First-principles data

[r2SCAN+rVV10] SiH2I2 adsorbed on bare GaN(10-10), coverage 1.01 per nm², reacted: split into SiH2I (on Ga and N) and I (on Ga), 1 I-Si bond opened (remark: not checked against measurements; other products may be lower): reactive adsorption energy from the gas (negative if exothermic) = -3.57 eV